Within a fit to the RPA's screening (on r2SCAN's bands), Nd2Sn2O7 in Fd-3m is found to have an inverse range of the screening of 1.40 Å⁻¹.